Computed values

Pt₂La₃Ge₄ (0 1 0) (C2/m, No. 12) (4.3 Å film) was studied in hybrid DFT (HSE06), where its work function φ equals 3.97 eV. Within v2-sregTM, the (110) surface of RhPt2Al3 (P4/mmm) (10.3 Å film) is found to have a work function φ of 4.91 eV. Zn₄Cu₅Ag (1 1 0) (P4/mmm, No. 123) (4.2 Å film) was studied in GAM (remark: doubtful: the cells may differ in a second way, such as a distortion that only some of them made, so their differences needn't come from the stated change), where its work function φ equals 4.25 eV. Pt₈Nb (0 0 1) (I4/mmm, No. 139) (7.8 Å film) was studied in r²SCAN+SOC, where its work function φ equals 5.25 eV. Al₂Cu₂Ni (0 1 0) (Cm, No. 8) (7.1 Å film) was studied in WC, where its work function φ equals 4.28 eV. CuPdZrMg (1 1 0) (F4̄3m, No. 216) (11.3 Å film) was studied in DFT (LDA), where its work function φ equals 3.96 eV. Within DFT (r2SCAN), a sheet of VHfS₂Se₂ (remark: doubtful) is found to have a work function φ of 5.85 eV. Within DFT (PBEsol), Zn₅Co₆Hf (0 1 0) (Cmmm, No. 65) (6.1 Å film) is found to have a work function φ of 4.78 eV. InNiCoSb (1 0 0) (P2₁, No. 4) (9.7 Å film) was studied in DFT (r2SCAN), where its work function φ equals 4.49 eV. Within DFT (r2SCAN), the (100) surface of RuCo4Ni2 (I4mm) (6.3 Å film) (remark: doubtful: the cells may differ in a second way, such as a distortion that only some of them made, so their differences needn't come from the stated change) is found to have a work function φ of 4.41 eV. Within HSE12s, the (10-10) surface of Ni3Cu2Ga (P-3m1) (10.3 Å film) is found to have a work function φ of 4.56 eV. RuSbP (1 1 0) (Pmn2₁, No. 31) (10.6 Å film) was studied in DFT (r2SCAN), where its work function φ equals 4.74 eV. ZrGe₃ (0 0 1) (Cmcm, No. 63) (5.7 Å film) was studied in r²SCAN+SOC, where its work function φ equals 4.45 eV. Within rev-vdW-DF2, In₂AgCa₃ (1 1 0) (P4/mmm, No. 123) (10.5 Å film) is found to have a work function φ of 3.23 eV. Within DFT (r2SCAN), TiZr₂HfN₄ (0 1 0) (C2/m, No. 12) (6.3 Å film) is found to have a work function φ of 3.10 eV. Ni₂MoSi₃ (112̄0) (R3m, No. 160) (5.6 Å film) was studied in DFT (r2SCAN), where its work function φ equals 4.54 eV. Zn₂WTi₅ (1 0 0) (I4/mmm, No. 139) (6.8 Å film) was studied in DFT (PBEsol), where its work function φ equals 4.38 eV. Within DFT (LDA), FeRuTiGe (1 1 0) (F4̄3m, No. 216) (6.2 Å film) (remark: doubtful) is found to have a work function φ of 4.79 eV. Within DFT (PBEsol), CuRh₄ (101̄1) (R3̄m, No. 166) (4.6 Å film) is found to have a work function φ of 5.07 eV. Within DFT (LDA), neutral antisite Os on the Cl sublattice in a sheet of OsO₂Cl₂ (20-atom cell) (remark: doubtful) is found to have a work function φ of 6.54 eV. RhNb (1 0 1) (P4/mmm, No. 123) (9.1 Å film) was studied in DFT (r2SCAN), where its work function φ equals 4.55 eV. Al₂GaNi₄Y (112̄0) (R3̄m, No. 166) (4.0 Å film) was studied in HISS, where its work function φ equals 4.32 eV. Within DFT (r2SCAN), SnRh₂Ti (1 0 0) (I4/mmm, No. 139) (6.1 Å film) is found to have a work function φ of 4.31 eV. Within DFT (r2SCAN), Zn₂RuTi₃ (1 0 1) (P4/mmm, No. 123) (8.8 Å film) is found to have a work function φ of 3.82 eV.